First-principles data

formula & system & theory & remark & result \\
\hline
amorphous In-Ga-O with In:Ga = 1:2 & O atom (bonded to 1 In and 3 Ga; 3.95 Å from the defect) at interstitial H (charge -1; as a hydroxyl; nearest metals Ga at 2.5 Å, In at 2.6 Å, Ga at 2.7 Å, In at 2.7 Å and In at 3.5 Å) & DFT-r2SCAN & such values missed their lab check; a learned potential made the glass; metals trap two of the electrons, and in HSE06 such forms are almost never as stable as charge +1; includes a lasting rearrangement of the glass; the sign means little, as η is near 1 & quadrupole coupling C_Q of ¹⁷O 1.60 MHz; field-gradient asymmetry η 0.91 \\
the aqueous cleavage of the Y-O bond of Y(OH)F(H2O)-OY(OH)2(H2O) (a cluster model of Y2O3) by HF with H3O⁺ & 3 further explicit waters, etchant at 1 mol/L, its parts already together, a path on which the metal first binds the new group & ωB97M-V/SMD//B3LYP-D4 & this method missed its lab check; rough, as its top isn't a saddle; the metal has fewer neighbors than in many solids, so may react far more easily than its film; the metal may hold too few waters; ωB97M-V's barriers on metals are below measured ones; forms with a further bridge, which can be much lower, were left out & Gibbs energy barrier at 25 °C (largest rise from the reactants or any minimum reached first) 53.1 kJ/mol; log10 of the Eyring rate per bond in s⁻¹ (25 °C, 1 mol/L of preassociated etchant) 3.5 \\